First-principles data

[PBEsol on HSE06 geometries] 4H-SiC (P6_3mc, No. 186), Re_Si, 4H polytype, charge +1, spin 1, on the quasi-cubic site of Si, about C3v symmetry, nucleus: C with 4 Si at 1.88 Å, 4.82 Å from the atom with the most spin, mean of 3 alike: isotropic HFCC for ¹³C = 1.71 MHz, b(¹³C) (where A∥ = a + 2b) = 0.47 MHz, spin density integrated over the atom's Voronoi cell = 0.007 electrons